We ran r2SCAN+U on MoF₃ (molybdenum trifluoride) (Pm-3m) and found that its density ρ is 3.66 g cm⁻³ and its formation energy with respect to competing phases is 28 meV per atom. Measurements on MoF3 (R-3c) find a density of 4.64 g/cm³.
When BaHfAg4 (P6/mmm) is calculated with r2SCAN meta-GGA, the density ρ is 8.48 g cm⁻³, the formation energy with respect to competing phases is 182 meV per atom, the cohesive energy (E_coh) is 3.32 eV per atom and the DOS at the Fermi level is 0.96 per eV per atom.
We ran r2SCAN meta-GGA on Al3NbO6 (P1) (no spin) and found that its density ρ is 4.53 g cm⁻³ and its cohesive energy (E_coh) is 6.49 eV per atom.
We ran r2SCAN meta-GGA on WGa₂N₄ (P4₁22) and found that its density ρ is 8.26 g cm⁻³, its formation energy with respect to competing phases is 276 meV per atom and its cohesive energy (E_coh) is 4.99 eV per atom.
When ZrInSbO₆ (P321) is calculated with r2SCAN+rVV10, the density ρ is 6.33 g cm⁻³ and the cohesive energy (E_coh) is 5.60 eV per atom.
We ran r2SCAN+U on NiCr2GeO6 (R3) and found that its density ρ is 5.72 g cm⁻³ and its formation energy with respect to competing phases is 30 meV per atom.
When Al₅Os₈Re₂Ta₅ (I4/mmm) is calculated with r2SCAN meta-GGA, the density ρ is 16.33 g cm⁻³, the formation energy with respect to competing phases is 36 meV per atom, the cohesive energy (E_coh) is 7.47 eV per atom and the DOS at the Fermi level is 0.29 per eV per atom.
When NiY₂SrO₅ (P2₁2₁2₁) is calculated with r2SCAN+U, the density ρ is 5.64 g cm⁻³ and the formation energy with respect to competing phases is 36 meV per atom.
We ran r2SCAN meta-GGA on TiGeNOF₉ (P2₁2₁2₁) and found that its density ρ is 3.04 g cm⁻³, its formation energy with respect to competing phases is -29 meV per atom and its cohesive energy (E_coh) is 4.34 eV per atom.
When TaZrN₃ (Ibca) is calculated with r2SCAN meta-GGA, the density ρ is 8.48 g cm⁻³ and the formation energy with respect to competing phases is -16 meV per atom.
We ran r2SCAN+rVV10 on NiSb₂Te₅ (C2/m) and found that its density ρ is 6.74 g cm⁻³, its formation energy with respect to competing phases is 120 meV per atom, its cohesive energy (E_coh) is 2.93 eV per atom and its DOS at the Fermi level is 0.42 per eV per atom.
When FeCoZnCuS₄ (P2) is calculated with r2SCAN+rVV10, the density ρ is 4.26 g cm⁻³, the formation energy with respect to competing phases is 9 meV per atom and the cohesive energy (E_coh) is 4.13 eV per atom.
We ran r2SCAN+rVV10 on SiSb₄ (P-3m1) and found that its density ρ is 5.96 g cm⁻³, its formation energy with respect to competing phases is 56 meV per atom, its cohesive energy (E_coh) is 3.14 eV per atom and its DOS at the Fermi level is 0.16 per eV per atom.
When CuOHBr (P4₁2₁2) is calculated with r2SCAN+rVV10, the density ρ is 4.51 g cm⁻³, the formation energy with respect to competing phases is 22 meV per atom and the cohesive energy (E_coh) is 3.44 eV per atom.
We ran r2SCAN meta-GGA on Cu₃Co₂Y (Pmma) and found that its density ρ is 7.69 g cm⁻³, its cohesive energy (E_coh) is 4.21 eV per atom and its DOS at the Fermi level is 0.599 per eV per atom.
When LaSr₂O₃ (P-6m2) is calculated with r2SCAN meta-GGA, the density ρ is 5.78 g cm⁻³, the formation energy with respect to competing phases is 108 meV per atom and the cohesive energy (E_coh) is 5.59 eV per atom.